Computed values

* orthorhombic calcium yttrium gallium silicide (CaYGaSi) [Amm2]: PBEsol (remark: without LO-TO splitting) highest zone-center phonon 295 cm⁻¹